Q: What does HSE06 + SOC give for holes in CdZnTe2 (P-4m2)?
A: The thermopower S with 1e+18 carriers/cm³ at 300 K is 404 μV K⁻¹, the thermopower S with 1e+19 carriers/cm³ at 300 K is 231 μV K⁻¹, the thermopower S with 1e+20 carriers/cm³ at 300 K is 106 μV K⁻¹ and the thermopower S with 1e+21 carriers/cm³ at 300 K is 28 μV K⁻¹.

Q: What does r²SCAN + SOC give for n-type conduction in barium titanium oxide Ba₃Ti₂O₇ (I4/mmm)?
A: The thermopower S with 1e+18 carriers/cm³ at 300 K is -533 μV K⁻¹, the thermopower S with 1e+19 carriers/cm³ at 300 K is -336 μV K⁻¹, the thermopower S with 1e+20 carriers/cm³ at 300 K is -154 μV K⁻¹ and the thermopower S with 1e+21 carriers/cm³ at 300 K is -28 μV K⁻¹.

Task: estimate the r²SCAN + SOC result for n-type conduction in PdAs₂F₁₂ (P1̄) (remark: The undoped crystal's own electrons and holes change the coefficient by 10 μV/K or more up to 10¹⁸ per cm³ at 600 K and up to 10¹⁹ at 900 K, and the second set's often at heavier doping and lower temperature too. Those values hang on the gap, and on giving electrons and holes the same relaxation time. r2SCAN usually makes a gap too narrow. HSE06 gives these bands a gap of 2.97 eV; The electrons are so heavy that they may hop rather than move in bands, which the calculation assumes).
Answer: thermopower S with 1e+18 carriers/cm³ at 300 K -762 μV K⁻¹, thermopower S with 1e+19 carriers/cm³ at 300 K -564 μV K⁻¹, thermopower S with 1e+20 carriers/cm³ at 300 K -365 μV K⁻¹ and thermopower S with 1e+21 carriers/cm³ at 300 K -163 μV K⁻¹

Q: What does r²SCAN + SOC give for electrons in Na3P3O6N3H3·H2O (C2)?
A: The thermopower S with 1e+18 carriers/cm³ at 300 K is -411 μV K⁻¹, the thermopower S with 1e+19 carriers/cm³ at 300 K is -220 μV K⁻¹ and the thermopower S with 1e+20 carriers/cm³ at 300 K is -72 μV K⁻¹.

Task: estimate the r²SCAN + SOC result for electrons in BiSe2 (C2/m) (remark: The undoped crystal's own electrons and holes change the coefficient by 10 μV/K or more up to 10¹⁹ per cm³ at 600 K and up to 10¹⁹ at 900 K, and the second set's often at heavier doping and lower temperature too. Those values hang on the gap, and on giving electrons and holes the same relaxation time. r2SCAN usually makes a gap too narrow. HSE06 gives these bands a gap of 0.45 eV).
Answer: thermopower S with 1e+18 carriers/cm³ at 300 K -326 μV K⁻¹, thermopower S with 1e+19 carriers/cm³ at 300 K -144 μV K⁻¹ and thermopower S with 1e+20 carriers/cm³ at 300 K -46 μV K⁻¹

Q: What does r²SCAN + SOC give for free holes in strontium magnesium antimonide SrMg₅Sb₄ (P3̄m1) (remark: The undoped crystal's own electrons and holes change the coefficient by 10 μV/K or more up to 10¹⁸ per cm³ at 600 K and up to 10¹⁹ at 900 K, and the second set's often at heavier doping and lower temperature too. Those values hang on the gap, and on giving electrons and holes the same relaxation time. r2SCAN usually makes a gap too narrow. HSE06 gives these bands a gap of 0.71 eV)?
A: The thermopower S with 1e+18 carriers/cm³ at 300 K is 368 μV K⁻¹, the thermopower S with 1e+19 carriers/cm³ at 300 K is 185 μV K⁻¹, the thermopower S with 1e+20 carriers/cm³ at 300 K is 71 μV K⁻¹ and the thermopower S with 1e+21 carriers/cm³ at 300 K is 20 μV K⁻¹.

Q: What does r²SCAN + SOC give for n-type conduction in AcOCl (actinium oxychloride) (P4/nmm)?
A: The thermopower S with 1e+18 carriers/cm³ at 300 K is -414 μV K⁻¹, the thermopower S with 1e+19 carriers/cm³ at 300 K is -222 μV K⁻¹ and the thermopower S with 1e+20 carriers/cm³ at 300 K is -73 μV K⁻¹.

Task: estimate the HSE06 + SOC result for holes in Ag2CdSiTe3S (Cm).
Answer: thermopower S with 1e+18 carriers/cm³ at 300 K 472 μV K⁻¹, thermopower S with 1e+19 carriers/cm³ at 300 K 281 μV K⁻¹, thermopower S with 1e+20 carriers/cm³ at 300 K 126 μV K⁻¹ and thermopower S with 1e+21 carriers/cm³ at 300 K 50 μV K⁻¹

Task: estimate the HSE06 + SOC result for n-type conduction in Ba₂Ge₅N₈ (Pmn2₁).
Answer: thermopower S with 1e+18 carriers/cm³ at 300 K -336 μV K⁻¹, thermopower S with 1e+19 carriers/cm³ at 300 K -154 μV K⁻¹ and thermopower S with 1e+20 carriers/cm³ at 300 K -43 μV K⁻¹

Task: estimate the HSE06 + SOC result for holes in La3SbO7 (Cmcm).
Answer: thermopower S with 1e+18 carriers/cm³ at 300 K 624 μV K⁻¹, thermopower S with 1e+19 carriers/cm³ at 300 K 426 μV K⁻¹, thermopower S with 1e+20 carriers/cm³ at 300 K 232 μV K⁻¹ and thermopower S with 1e+21 carriers/cm³ at 300 K 78 μV K⁻¹

Task: estimate the r²SCAN + SOC result for n-type conduction in thallium lutetium sulfide TlLuS₂ (R3̄m).
Answer: thermopower S with 1e+18 carriers/cm³ at 300 K -574 μV K⁻¹, thermopower S with 1e+19 carriers/cm³ at 300 K -377 μV K⁻¹, thermopower S with 1e+20 carriers/cm³ at 300 K -188 μV K⁻¹ and thermopower S with 1e+21 carriers/cm³ at 300 K -53 μV K⁻¹

Task: estimate the HSE06 + SOC result for n-type conduction in NbCl₄ (niobium(IV) chloride) (C2/m).
Answer: thermopower S with 1e+18 carriers/cm³ at 300 K -629 μV K⁻¹, thermopower S with 1e+19 carriers/cm³ at 300 K -431 μV K⁻¹, thermopower S with 1e+20 carriers/cm³ at 300 K -240 μV K⁻¹ and thermopower S with 1e+21 carriers/cm³ at 300 K -82 μV K⁻¹

Task: estimate the HSE06 + SOC result for free holes in Hf₃SiO₈ (P4̄3m) (remark: The holes are so heavy that they may hop rather than move in bands, which the calculation assumes).
Answer: thermopower S with 1e+18 carriers/cm³ at 300 K 854 μV K⁻¹, thermopower S with 1e+19 carriers/cm³ at 300 K 655 μV K⁻¹, thermopower S with 1e+20 carriers/cm³ at 300 K 457 μV K⁻¹ and thermopower S with 1e+21 carriers/cm³ at 300 K 260 μV K⁻¹

Q: What does HSE06 + SOC give for electrons in TlAlO2 (Fd-3m)?
A: The thermopower S with 1e+18 carriers/cm³ at 300 K is -386 μV K⁻¹, the thermopower S with 1e+19 carriers/cm³ at 300 K is -198 μV K⁻¹, the thermopower S with 1e+20 carriers/cm³ at 300 K is -64 μV K⁻¹ and the thermopower S with 1e+21 carriers/cm³ at 300 K is -93 μV K⁻¹.

Q: What does HSE06 hybrid DFT give for n-type conduction in HoBi (holmium monobismuthide) (Fm3̄m)?
A: The thermopower S with 1e+18 carriers/cm³ at 300 K is -5 μV K⁻¹, the thermopower S with 1e+19 carriers/cm³ at 300 K is -5 μV K⁻¹, the thermopower S with 1e+20 carriers/cm³ at 300 K is -5 μV K⁻¹ and the thermopower S with 1e+21 carriers/cm³ at 300 K is -8 μV K⁻¹.

Q: What does r²SCAN + SOC give for n-type conduction in LiSi (lithium monosilicide) (I4₁/a) (remark: The undoped crystal's own electrons and holes change the coefficient by 10 μV/K or more up to 10¹⁹ per cm³ at 300 K, up to 10²⁰ at 600 K and up to 10²⁰ at 900 K, and the second set's often at heavier doping and lower temperature too. Those values hang on the gap, and on giving electrons and holes the same relaxation time. r2SCAN usually makes a gap too narrow. HSE06 gives these bands a gap of 0.23 eV)?
A: The thermopower S with 1e+18 carriers/cm³ at 300 K is -84 μV K⁻¹, the thermopower S with 1e+19 carriers/cm³ at 300 K is -196 μV K⁻¹, the thermopower S with 1e+20 carriers/cm³ at 300 K is -120 μV K⁻¹ and the thermopower S with 1e+21 carriers/cm³ at 300 K is -45 μV K⁻¹.

Q: What does r²SCAN + SOC give for electrons in CuAu-ordered CuInTe2 (P-4m2) (remark: The undoped crystal's own electrons and holes change the coefficient by 10 μV/K or more up to 10¹⁹ per cm³ at 600 K and up to 10¹⁹ at 900 K, and the second set's often at heavier doping and lower temperature too. Those values hang on the gap, and on giving electrons and holes the same relaxation time. r2SCAN usually makes a gap too narrow. HSE06 gives these bands a gap of 0.63 eV)?
A: The thermopower S with 1e+18 carriers/cm³ at 300 K is -310 μV K⁻¹, the thermopower S with 1e+19 carriers/cm³ at 300 K is -151 μV K⁻¹ and the thermopower S with 1e+20 carriers/cm³ at 300 K is -48 μV K⁻¹.

Q: What does HSE06 + SOC give for n-type conduction in NaCl-type sodium iodide?
A: The thermopower S with 1e+18 carriers/cm³ at 300 K is -326 μV K⁻¹, the thermopower S with 1e+19 carriers/cm³ at 300 K is -146 μV K⁻¹ and the thermopower S with 1e+20 carriers/cm³ at 300 K is -39 μV K⁻¹.

Task: estimate the HSE06 + SOC result for free holes in lanthanum scandium oxide La₃ScO₆ (R3̄) (remark: The holes are so heavy that they may hop rather than move in bands, which the calculation assumes).
Answer: thermopower S with 1e+18 carriers/cm³ at 300 K 759 μV K⁻¹, thermopower S with 1e+19 carriers/cm³ at 300 K 560 μV K⁻¹, thermopower S with 1e+20 carriers/cm³ at 300 K 362 μV K⁻¹ and thermopower S with 1e+21 carriers/cm³ at 300 K 169 μV K⁻¹

Q: What does r²SCAN + SOC give for electrons in Nb2Rh2InSb (I-42d) (remark: The undoped crystal's own electrons and holes change the coefficient by 10 μV/K or more up to 10¹⁸ per cm³ at 600 K and up to 10¹⁹ at 900 K, and the second set's often at heavier doping and lower temperature too. Those values hang on the gap, and on giving electrons and holes the same relaxation time. HSE06 gives these bands a gap of 0.82 eV)?
A: The thermopower S with 1e+18 carriers/cm³ at 300 K is -434 μV K⁻¹, the thermopower S with 1e+19 carriers/cm³ at 300 K is -249 μV K⁻¹, the thermopower S with 1e+20 carriers/cm³ at 300 K is -102 μV K⁻¹ and the thermopower S with 1e+21 carriers/cm³ at 300 K is -22 μV K⁻¹.

Task: estimate the HSE06 + SOC result for free holes in ordered Ba₀.₅Ca₀.₅Te₂ (P4/nbm).
Answer: thermopower S with 1e+18 carriers/cm³ at 300 K 398 μV K⁻¹, thermopower S with 1e+19 carriers/cm³ at 300 K 208 μV K⁻¹ and thermopower S with 1e+20 carriers/cm³ at 300 K 70 μV K⁻¹

Q: What does r²SCAN + SOC give for free holes in Sr₂OTe (P4/nmm)?
A: The thermopower S with 1e+18 carriers/cm³ at 300 K is 524 μV K⁻¹, the thermopower S with 1e+19 carriers/cm³ at 300 K is 331 μV K⁻¹, the thermopower S with 1e+20 carriers/cm³ at 300 K is 166 μV K⁻¹ and the thermopower S with 1e+21 carriers/cm³ at 300 K is 48 μV K⁻¹.

Q: What does r²SCAN + SOC give for n-type conduction in strontium bismuth fluoride SrBiF₇ (P2₁/m)?
A: The thermopower S with 1e+18 carriers/cm³ at 300 K is -483 μV K⁻¹, the thermopower S with 1e+19 carriers/cm³ at 300 K is -288 μV K⁻¹, the thermopower S with 1e+20 carriers/cm³ at 300 K is -118 μV K⁻¹ and the thermopower S with 1e+21 carriers/cm³ at 300 K is -30 μV K⁻¹.

Q: What does r²SCAN + SOC give for n-type conduction in calcium gallium oxide Ca₂Ga₂O₅ (Ima2)?
A: The thermopower S with 1e+18 carriers/cm³ at 300 K is -352 μV K⁻¹, the thermopower S with 1e+19 carriers/cm³ at 300 K is -168 μV K⁻¹ and the thermopower S with 1e+20 carriers/cm³ at 300 K is -48 μV K⁻¹.

Task: estimate the r²SCAN + SOC result for holes in FeAsS (P21/c) (remark: The undoped crystal's own electrons and holes change the coefficient by 10 μV/K or more up to 10¹⁸ per cm³ at 600 K and up to 10²⁰ at 900 K, and the second set's often at heavier doping and lower temperature too. Those values, of which some even have their sign reversed, hang on the gap, and on giving electrons and holes the same relaxation time. r2SCAN usually makes a gap too narrow).
Answer: thermopower S with 1e+18 carriers/cm³ at 300 K 755 μV K⁻¹, thermopower S with 1e+19 carriers/cm³ at 300 K 557 μV K⁻¹, thermopower S with 1e+20 carriers/cm³ at 300 K 360 μV K⁻¹ and thermopower S with 1e+21 carriers/cm³ at 300 K 172 μV K⁻¹

Q: What does HSE06 + SOC give for holes in Ca4P2Se (Fd-3m)?
A: The thermopower S with 1e+18 carriers/cm³ at 300 K is 816 μV K⁻¹, the thermopower S with 1e+19 carriers/cm³ at 300 K is 618 μV K⁻¹, the thermopower S with 1e+20 carriers/cm³ at 300 K is 419 μV K⁻¹ and the thermopower S with 1e+21 carriers/cm³ at 300 K is 219 μV K⁻¹.

Task: estimate the r²SCAN + SOC result for n-type conduction in EuGe2-type calcium disilicide (remark: The undoped crystal's own electrons and holes change the coefficient by 10 μV/K or more up to 10²¹ per cm³ at 300 K, up to 10²¹ at 600 K and up to 10²¹ at 900 K, and the second set's often at heavier doping and lower temperature too. Those values hang on the overlap, and on giving electrons and holes the same relaxation time. r2SCAN can close a real gap).
Answer: thermopower S with 1e+18 carriers/cm³ at 300 K -11 μV K⁻¹, thermopower S with 1e+19 carriers/cm³ at 300 K -11 μV K⁻¹, thermopower S with 1e+20 carriers/cm³ at 300 K -11 μV K⁻¹ and thermopower S with 1e+21 carriers/cm³ at 300 K -12 μV K⁻¹

Q: What does r²SCAN + SOC give for n-type conduction in vaterite-type yttrium orthoborate (C2/c)?
A: The thermopower S with 1e+18 carriers/cm³ at 300 K is -644 μV K⁻¹, the thermopower S with 1e+19 carriers/cm³ at 300 K is -447 μV K⁻¹, the thermopower S with 1e+20 carriers/cm³ at 300 K is -257 μV K⁻¹ and the thermopower S with 1e+21 carriers/cm³ at 300 K is -91 μV K⁻¹.

Q: What does HSE06 + SOC give for n-type conduction in yttrium copper tin sulfide Y₃CuSnS₇ (P6₃)?
A: The thermopower S with 1e+18 carriers/cm³ at 300 K is -544 μV K⁻¹, the thermopower S with 1e+19 carriers/cm³ at 300 K is -347 μV K⁻¹, the thermopower S with 1e+20 carriers/cm³ at 300 K is -163 μV K⁻¹ and the thermopower S with 1e+21 carriers/cm³ at 300 K is -49 μV K⁻¹.

Q: What does HSE06 + SOC give for free holes in TaO₂ (tantalum(IV) oxide) (I4₁/a)?
A: The thermopower S with 1e+18 carriers/cm³ at 300 K is 712 μV K⁻¹, the thermopower S with 1e+19 carriers/cm³ at 300 K is 514 μV K⁻¹, the thermopower S with 1e+20 carriers/cm³ at 300 K is 316 μV K⁻¹ and the thermopower S with 1e+21 carriers/cm³ at 300 K is 120 μV K⁻¹.

Task: estimate the HSE06 + SOC result for free holes in barium yttrium gallium sulfide BaYGaS₄ (P2₁/m).
Answer: thermopower S with 1e+18 carriers/cm³ at 300 K 548 μV K⁻¹, thermopower S with 1e+19 carriers/cm³ at 300 K 352 μV K⁻¹, thermopower S with 1e+20 carriers/cm³ at 300 K 172 μV K⁻¹ and thermopower S with 1e+21 carriers/cm³ at 300 K 41 μV K⁻¹

Task: estimate the r²SCAN + SOC result for holes in Dy2O2(CN2) (P-3m1).
Answer: thermopower S with 1e+18 carriers/cm³ at 300 K 723 μV K⁻¹, thermopower S with 1e+19 carriers/cm³ at 300 K 524 μV K⁻¹, thermopower S with 1e+20 carriers/cm³ at 300 K 327 μV K⁻¹ and thermopower S with 1e+21 carriers/cm³ at 300 K 138 μV K⁻¹